First-principles data

GGA-PBEsol predicts that the (100) face of VNbO<sub>4</sub> (vanadium niobium oxide) (#44) (3.9-Å-thick slab) (remark: doubtful) has a density of states within about 0.2 eV of the Fermi energy of 0.204 states/eV per atom and a spin polarization near the Fermi level of 98.37 %.
GGA-PBEsol predicts that the (110) face of Hf-W-Co compound HfWCo (#69) (8.5-Å-thick slab) has a density of states within about 0.2 eV of the Fermi energy of 1.029 states/eV per atom.
GGA-PBEsol gives monoclinic WP<sub>2</sub> (100) (14.8-Å-thick slab) a density of states within about 0.2 eV of the Fermi energy of 0.419 states/eV per atom.
optB88-vdW predicts that the (010) face of VWSi<sub>4</sub> (vanadium tungsten silicide) (#65) (7.8-Å-thick slab) has a density of states within about 0.2 eV of the Fermi energy of 0.620 states/eV per atom.
PBEsol+SOC gives In (P63/mmc) (remark: doubtful) a density of states within about 0.2 eV of the Fermi energy of 0.451 states/eV per atom and an average electron speed at the Fermi level of 10.35 10⁵ m/s.
GGA-PBE gives ZrHf<sub>2</sub>CN<sub>2</sub> (010) (#44) (4.5-Å-thick slab) a density of states within about 0.2 eV of the Fermi energy of 0.383 states/eV per atom.
DFT-LDA predicts that the (100) surface of NaFeAs (P4/nmm) (9.8 Å film) (remark: doubtful) has a density of states within about 0.2 eV of the Fermi energy of 0.966 states/eV per atom.
GGA-PBEsol gives ordered W<sub>0.5</sub>Mo<sub>0.5</sub>B (#119) a density of states within about 0.2 eV of the Fermi energy of 0.329 states/eV per atom, a G<sub>VRH</sub> of 217.4 GPa, a Hill-averaged Young's modulus of 538.8 GPa, an elastic stiffness coefficient c<sub>11</sub> of 589.1 GPa, an elastic stiffness coefficient c<sub>12</sub> of 226.2 GPa and an elastic stiffness coefficient c<sub>13</sub> of 219.5 GPa.
r2SCAN meta-GGA predicts that the (100) face of HfNb<sub>3</sub>N<sub>4</sub> (hafnium niobium nitride) (#44) (4.5-Å-thick slab) has a density of states within about 0.2 eV of the Fermi energy of 0.617 states/eV per atom.
DFT-LDA predicts that MoGeSi (100) (#31) (6.8-Å-thick slab) has a density of states within about 0.2 eV of the Fermi energy of 0.390 states/eV per atom.
GGA-PBEsol predicts that the (010) surface of Pt2GeSi (P21/m) (5.5 Å film) has a density of states within about 0.2 eV of the Fermi energy of 0.463 states/eV per atom.
r2SCAN meta-GGA predicts that the (11-20) face of HfNbC<sub>2</sub> (hafnium niobium carbide) (#187) (4.8-Å-thick slab) has a density of states within about 0.2 eV of the Fermi energy of 0.668 states/eV per atom.
revPBE gives rhombohedral Bi (0001) (#166) (15.5-Å-thick slab) (remark: doubtful) a density of states within about 0.2 eV of the Fermi energy of 0.118 states/eV per atom.
PBE+D3(BJ) gives a free-standing 2D crystal of VSn<sub>2</sub>S<sub>6</sub> (vanadium tin sulfide) (#12) (2 monolayers) (remark: doubtful: the cells may differ in a second way, such as a distortion that only some of them made, so their differences needn't come from the stated change) a density of states within about 0.2 eV of the Fermi energy of 0.256 states/eV per atom and a spin polarization near the Fermi level of 92.18 %.
BLYP predicts that the (110) surface of MnPtSb (F-43m) (8.8 Å film) has a density of states within about 0.2 eV of the Fermi energy of 0.347 states/eV per atom, a spin polarization near the Fermi level of 55.33 % and a largest local magnetic moment (spin contribution) of 3.900 μ_B.
GGA-PBE predicts that inverse Heusler CoMn<sub>2</sub>Si (110) (#216) (4.0-Å-thick slab) has a density of states within about 0.2 eV of the Fermi energy of 0.763 states/eV per atom, a spin polarization near the Fermi level of -37.91 % and a largest local magnetic moment (spin contribution) of 3.648 μ_B.
optB88-vdW predicts that Nb<sub>3</sub>CN<sub>2</sub> (#71) has a density of states within about 0.2 eV of the Fermi energy of 0.432 states/eV per atom.
r2SCAN meta-GGA predicts that ordered CoAs<sub>0.5</sub>Sb<sub>0.5</sub> (010) (#8) (11.0-Å-thick slab) has a density of states within about 0.2 eV of the Fermi energy of 0.628 states/eV per atom.
GGA-PBEsol predicts that HfTiCN (110) (#123) (4.5-Å-thick slab) has a density of states within about 0.2 eV of the Fermi energy of 0.328 states/eV per atom.
GGA-PBEsol predicts that the (10-10) face of Ir<sub>2</sub>AlSi<sub>2</sub> (iridium aluminum silicide) (#164) (7.1-Å-thick slab) has a density of states within about 0.2 eV of the Fermi energy of 0.349 states/eV per atom.
GGA-PBEsol predicts that the (100) face of LiTiO<sub>2</sub> (lithium titanium oxide) (#141) (4.1-Å-thick slab) has a density of states within about 0.2 eV of the Fermi energy of 0.542 states/eV per atom.
r2SCAN meta-GGA predicts that the (100) face of LaRuSi<sub>3</sub> (lanthanum ruthenium silicide) (#107) (8.5-Å-thick slab) has a density of states within about 0.2 eV of the Fermi energy of 0.423 states/eV per atom.
GGA-PBE gives L12 Cu<sub>3</sub>Pd a density of states within about 0.2 eV of the Fermi energy of 0.378 states/eV per atom and an average electron speed at the Fermi level of 6.232 10⁵ m/s.
GGA-PBEsol predicts that the (101) face of Cr-Co compound CrCo<sub>2</sub> (#139) (9.5-Å-thick slab) (remark: doubtful) has a density of states within about 0.2 eV of the Fermi energy of 1.587 states/eV per atom.